| Compound | Space group | Method | Computed VBM–CBM gap [eV] |
|---|---|---|---|
| Rb3HCl2 | P-3m1 | hybrid DFT (HSE06) | 4.44 |